{"compound": "an N dangling bond (backed by two Si) near the interface of Si3N4 on Si(001)", "system": "3.0 Å into the amorphous Si3N4 from interface 1, total charge 0, reaction: N-H → bare N + H on a nearby anion", "method": "HISS", "remark": "one path at one site in one model; not checked against measurements", "forward barrier height [eV]": 2.15, "backward barrier [eV]": 1.21, "reaction energy, ΔE [eV]": 0.94}
{"compound": "magnesium oxide", "space_group": "Fm-3m", "system": "Be interstitial defect (Be_i), at the lowest point of the migration energy curve", "method": "HSE06", "remark": "not checked against measurements", "diagonal component of the isotropic elastic dipole tensor, P_11 = P_22 = P_33 (charge state +2, E_F at VBM, positive for lattice expansion) [eV]": 11.5}
{"compound": "clean Ru(0001)", "system": "band of the antisymmetric C-H stretch of CH3 bonded to N (the 2nd highest in wavenumber of 3 such; 7 modes per cell) at the reacting site after the step Ta(NMe2)5 → Ta(NMe2)4* + NMe2*, A_cell = 1.0 nm²", "method": "r2SCAN+rVV10", "remark": "such values missed their lab check in r2SCAN+rVV10; the product may have lower forms", "harmonic vibrational frequency of the band's lowest mode [cm-1]": 2935, "upper end of the band's harmonic frequency range [cm-1]": 3031}
{"compound": "reaction H2* → 2 H* on Al-precovered (17.1 nm⁻²), Al-terminated Al3Ti(110)", "system": "lateral cell area: 1.4 nm²", "method": "harmonic transition-state theory on rev-vdW-DF2", "remark": "this method missed its lab check on clean surfaces' barriers; DFT didn't follow the whole path", "log10 of the forward rate coefficient in s⁻¹ at 200 °C": 0.4, "log10 of the forward rate coefficient in s⁻¹ at 300 °C": 2.0, "log10 of the forward rate coefficient in s⁻¹ at 400 °C": 3.1, "log10 of the reverse reaction rate per site in s⁻¹ at unit coverages and 300 °C": 6.4, "log10 of the probability of reaction per surface impingement from the gas at 300 °C": -9.2}
{"compound": "bare Mo(110)", "system": "band of the symmetric Mo-Si stretch of SiH bonded to four Mo (one mode per cell) at the reacting site before the step SiH2* → SiH* + H* (earlier: SiH4 dissociates at its bond to H, then the fragment gives H to the face), 1.1 nm² cell", "method": "PBEsol", "remark": "not checked against measurements", "infrared intensity I_⊥ (per cell, field perpendicular to the surface plane) [km/mol]": 1.4}
{"compound": "GaN (0001) bearing three Cl atoms for each four Ga atoms of the top layer", "system": "one impact of a neutral 15 eV Ar atom, normal incidence, aim point 0.1 Å from the highest-lying Ga, line–atom distances 1.78 Å (Cl, 1.8 Å above top) and 1.85 Å (Cl, 1.8 Å above top), 0 K slab", "method": "r2SCAN molecular dynamics", "remark": "not checked against measurements; one trajectory, not a mean", "final translational energy E_f of scattered Ar [eV]": 1.42, "ratio of outgoing to incoming kinetic energy for scattered argon [%]": 9.5, "exit angle of the scattered Ar from the surface normal [°]": 15, "lab-frame scattering angle of reflected Ar w.r.t. its incident direction [°]": 165}
{"compound": "amorphous TiO2", "system": "reaction Ti-O + HCl → Ti-Cl + H-O of one molecule with one Ti-O bond, at one 1.92 Å bond picked for a low transition state, with the attacked Ti bonded to 5 O, and the leaving O to 3 Ti at angles of 101° and 131° to the bond", "method": "r2SCAN+rVV10", "remark": "a learned potential made the glass; the attacked bond doesn't fully break", "calculated E_LUMO − E_HOMO at Γ for the TS cell [eV]": 2.85, "calculated E_g (supercell, Γ, product state) [eV]": 2.82}
{"compound": "diamond(100)-2×1 with two H per dimer (one per atom) and an adsorbed HF coverage of 3.0 nm⁻²", "system": "reaction HF(g) → HF(surface, split or whole), A = 1.01 nm² per surface cell", "method": "RPBE//r2SCAN+rVV10", "remark": "r2SCAN+rVV10 missed its lab check on metals; a rebuilt layer, which a real surface needn't reach", "mean ΔE_rxn from zero up to this coverage [eV]": 0.44, "interval-averaged reaction energy (coverage from 2.0/nm² to the current coverage) [eV]": -0.22}